[r²SCAN+D4] AuAlTe2 (I-42d, #122): net magnetization = 0.0 μB per atom
[HSE06] OsAsP (Pmn2_1, #31): calculated minimum vertical gap between the valence and conduction bands = 1.74 eV
[r2SCAN] Ti3Rh2In3 (P-62m): density = 8.18 g/cm³, decomposition energy (negative if stable) = -5 meV atom⁻¹, cohesive energy Ec = 4.57 eV/atom, total DOS at the Fermi energy = 0.41 per eV per atom
[r2SCAN] LaPtSi3 (I4mm, #107), element: Pt: average screening-induced shift of the platinum 4f7/2 level = 0.78 eV
[r²SCAN, from the Fermi surface] YFeIr (Imma, #74): mean plasma energy ħω_p = 3.87 eV
[r2SCAN] ThBiSb (I4/mmm, #139): ΔHf = -0.8 eV/atom
[PBEsol] LiPd2Zn (Fm-3m, #225): net magnetization = 0.0 μB per atom
[PBEsol] InSb2O6 (P-31m, #162): density = 6.49 g/cm³, total DOS at the Fermi energy = 0.14 per eV per atom
[r²SCAN+rVV10] Zn2SbI (P-4m2, #115): CBM effective mass = 0.19 m0
[HSE06] CsCu3O2 (P-3m1): calculated bandgap = 2.9 eV
[r²SCAN+rVV10] CsCaSb (P63/mmc): average volume per atom = 45 Å3/atom
[r2SCAN] LuGeF7 (P6_3/m, #176): ε_inf = 2.19, lowest optical phonon frequency at Γ = 55 cm-1, top of the phonon spectrum at Γ with the LO–TO correction applied = 706 cm-1